At the r²SCAN level, Sc5TeSe5 in #12 shows a bulk modulus B of 69 GPa.